First-principles data

| Formula | System | Method | Remark | d_avg of the bonds involved in the stretching mode [Å] |
|---|---|---|---|---|
| α-cristobalite SiO2(101) with a single-silanol density of 4.9 nm⁻² | band of the Hf-O stretch of O bonded to C and Hf (mixed with the skeletal bend at O bonded to C and Hf; rock of CH3 bonded to C; the higher in wavenumber of 2 such; one mode per cell) at the reacting site after the step O-H* + Hf(OEt)4 → O-Hf(OEt)3* + EtOH, 1.6 nm² surface cell | rev-vdW-DF2 | the product may have lower forms | 1.999 |